Formula, Space group, System, Method, Remark, Result
BaIn3Bi, I4mm, "(100) surface, t_film = 7.3 Å", DFT (LDA), "doubtful: the cells may differ in a second way, such as a distortion that only some of them made, so their differences needn't come from the stated change", workfunction 3.78 eV
SrMgCdSbBi, Cm, -, RS-DDH+SOC, -, calculated energy gap 0.20 eV